At the r²SCAN+rVV10 level, ordered Cs0.5Rb0.5BrCl2 (R-3m, #166) shows a conduction-band effective mass of 1.06 m0.
According to PET-MAD-S 1.6+D3(BJ) (machine-learned potential), B1 Ba1 S4 Y1 (C2/m, #12) has an enthalpy of formation of -1.89 eV/atom.